First-principles data

* ordered LuAs0.5Sb0.5 (No. 166): DFT-r2SCAN mean atomic volume 25.5 Å³/atom
* Y3CoAg2 (P4/mmm): MACE-MPA-0 (machine-learned potential) mean atomic volume 22.6 Å³/atom